DFT results

W diffusion along the coincidence interface of Ru(0001) with bcc Ta(110), commensurate 6:5 supercell, rotated 19.5°, with Ta strained 0.2%/-1.8%
functional: RPBE
remark: the same calculation in r2SCAN missed its lab check; an idealized interface
relative stability of substitutional W (energy above the lowest-energy W state there): 0.00 eV

W diffusing along the (11-21)[1-100] STGB of hcp Ru
functional: RPBE
remark: the same calculation in r2SCAN missed its lab check
relative stability of substitutional W (energy above the lowest-energy W state there): 0.00 eV
energy of the W–vacancy complex on Ru sites above the most stable W configuration there: 1.67 eV